Simulation summary

O8Sc2V3 (C2/m, monoclinic), substitutional Cl impurity at the O site (next to 1 Sc and 2 V), 1-in-16 replacement | PBEsol+DMFT | largest lasting moment of a d shell in the paramagnet: 1.920 μB | largest instantaneous moment of a d shell: 2.157 μB
TeO2 (tellurium(IV) oxide) (C2/c, monoclinic), substitutional Fe impurity at the Te site, 1-in-8 replacement | PBEsol+DMFT | largest lasting moment of a d shell in the paramagnet: 3.849 μB | largest instantaneous moment of a d shell: 3.963 μB
NbO (Pm-3m), Ga substituting for Nb, 1 in 12 | PBEsol+DMFT | largest lasting moment of a d shell in the paramagnet: 0.114 μB | largest instantaneous moment of a d shell: 1.582 μB
V4InC2As (P-6m2), (11-20) surface, 4.5 Å film | PBEsol+DMFT | largest lasting moment of a d shell in the paramagnet: 0.257 μB | largest instantaneous moment of a d shell: 1.827 μB | mass enhancement of the quasiparticles: 1.219
AsNiPt5 (Pmmm, orthorhombic), substitutional P impurity at the As site, 1-in-4 replacement | PBEsol+DMFT | largest lasting moment of a d shell in the paramagnet: 0.585 μB | largest instantaneous moment of a d shell: 1.064 μB
Au7Pd (Fm-3m, cubic) | PBEsol+DMFT | largest lasting moment of a d shell in the paramagnet: 0.013 μB | largest instantaneous moment of a d shell: 0.585 μB
HfFe4Al (F-43m), neutral Hf-on-Al antisite, 24-atom cell | PBEsol+DMFT | largest lasting moment of a d shell in the paramagnet: 0.833 μB | largest instantaneous moment of a d shell: 1.936 μB
C3NbTa2 (P-3m1, trigonal) | PBEsol+DMFT | largest lasting moment of a d shell in the paramagnet: 0.060 μB | largest instantaneous moment of a d shell: 1.657 μB | mass enhancement of the quasiparticles: 1.022
CdI2-type nickel(IV) oxide, substitutional Ru impurity at the Ni site, 1-in-9 replacement | PBEsol+DMFT | largest lasting moment of a d shell in the paramagnet: 1.914 μB | largest instantaneous moment of a d shell: 2.389 μB
RhSr2Zn (R3m, rhombohedral) | PBEsol+DMFT | largest lasting moment of a d shell in the paramagnet: 0.039 μB | largest instantaneous moment of a d shell: 0.900 μB | mass enhancement of the quasiparticles: 1.025
CoNi2Zn (R-3m), (11-20) surface, 5.0 Å film | PBEsol+DMFT | largest lasting moment of a d shell in the paramagnet: 1.520 μB | largest instantaneous moment of a d shell: 1.831 μB | mass enhancement of the quasiparticles: 3.472
SV2 (P4/nmm, tetragonal), neutral S-on-vanadium antisite (14-fold site), cell size N_atoms = 24 | PBEsol+DMFT | largest lasting moment of a d shell in the paramagnet: 0.293 μB | largest instantaneous moment of a d shell: 1.890 μB
Ni7Pt3 (C2/m, monoclinic) | PBEsol+DMFT | largest lasting moment of a d shell in the paramagnet: 0.341 μB | largest instantaneous moment of a d shell: 1.060 μB | mass enhancement of the quasiparticles: 1.973
D03 triiron aluminide, substitutional Ag impurity at the Al site, 12.5% Ag-doped | PBEsol+DMFT | largest lasting moment of a d shell in the paramagnet: 2.236 μB | largest instantaneous moment of a d shell: 2.557 μB
MgNiP (P6_3/mmc, hexagonal), substitutional As impurity at the P site, 1-in-8 replacement | PBEsol+DMFT | largest lasting moment of a d shell in the paramagnet: 0.071 μB | largest instantaneous moment of a d shell: 0.949 μB
Al2Co2Ti (R3m, rhombohedral) | PBEsol+DMFT | largest lasting moment of a d shell in the paramagnet: 0.386 μB | largest instantaneous moment of a d shell: 1.652 μB | mass enhancement of the quasiparticles: 1.577
NiPt2 (I4/mmm, tetragonal), (001) surface, 22.0 Å thick layer | PBEsol+DMFT | largest lasting moment of a d shell in the paramagnet: 0.407 μB | largest instantaneous moment of a d shell: 1.084 μB | mass enhancement of the quasiparticles: 1.456
FeGe2 (iron digermanide) (I4/mcm, tetragonal) | PBEsol+DMFT | largest lasting moment of a d shell in the paramagnet: 0.915 μB | largest instantaneous moment of a d shell: 1.892 μB
NiPt2Zn (I4/mmm, tetragonal), (100) surface, 9.7 Å thick layer | PBEsol+DMFT | largest lasting moment of a d shell in the paramagnet: 0.763 μB | largest instantaneous moment of a d shell: 1.062 μB | mass enhancement of the quasiparticles: 2.201
C2Cr3Si2Ti (P3m1, trigonal), substitutional Ge impurity at the C site (next to 3 Cr and 3 Ti), 1-in-8 replacement | PBEsol+DMFT | largest lasting moment of a d shell in the paramagnet: 0.527 μB | largest instantaneous moment of a d shell: 1.983 μB
Co2InIr2Ti2Zn (P-4m2, tetragonal), substitutional Li impurity at the Zn site, 1-in-4 replacement | PBEsol+DMFT | largest lasting moment of a d shell in the paramagnet: 0.455 μB | largest instantaneous moment of a d shell: 1.561 μB
BaCo2P4 (I4/mmm, tetragonal) | PBEsol+DMFT | largest lasting moment of a d shell in the paramagnet: 0.200 μB | largest instantaneous moment of a d shell: 1.365 μB | mass enhancement of the quasiparticles: 1.295
NiCu2Sn2Sb2 (Cm) | PBEsol+DMFT | largest lasting moment of a d shell in the paramagnet: 0.037 μB | largest instantaneous moment of a d shell: 0.949 μB | mass enhancement of the quasiparticles: 1.074
H2MnPCO6 (C2/m, monoclinic) | PBEsol+DMFT | largest lasting moment of a d shell in the paramagnet: 4.882 μB | largest instantaneous moment of a d shell: 4.893 μB
In3Mg2S8Ti (R-3m, rhombohedral), neutral Mg vacancy defect, cell size N_atoms = 28 | PBEsol+DMFT | largest lasting moment of a d shell in the paramagnet: 0.047 μB | largest instantaneous moment of a d shell: 1.368 μB
CoPt3Se6 (R-3, rhombohedral) | PBEsol+DMFT | largest lasting moment of a d shell in the paramagnet: 0.537 μB | largest instantaneous moment of a d shell: 1.458 μB | mass enhancement of the quasiparticles: 1.349
CuNiTiW (P4mm, tetragonal) | PBEsol+DMFT | largest lasting moment of a d shell in the paramagnet: 0.279 μB | largest instantaneous moment of a d shell: 1.672 μB
Fe2NiPd2Pt5 (P1, triclinic) | PBEsol+DMFT | largest lasting moment of a d shell in the paramagnet: 2.874 μB | largest instantaneous moment of a d shell: 3.025 μB
L12 GeNi3 | PBEsol+DMFT | largest lasting moment of a d shell in the paramagnet: 0.081 μB | largest instantaneous moment of a d shell: 1.005 μB | mass enhancement of the quasiparticles: 1.551
N2OTi6 (P-31m, trigonal), substitutional Bi impurity at the Ti site, 16.7% Bi-doped | PBEsol+DMFT | largest lasting moment of a d shell in the paramagnet: 0.098 μB | largest instantaneous moment of a d shell: 1.562 μB
VMnRuZn (F-43m) | PBEsol+DMFT | largest lasting moment of a d shell in the paramagnet: 2.454 μB | largest instantaneous moment of a d shell: 2.965 μB
Ta2VO6 (C2/m) | PBEsol+DMFT | largest lasting moment of a d shell in the paramagnet: 2.955 μB | largest instantaneous moment of a d shell: 3.018 μB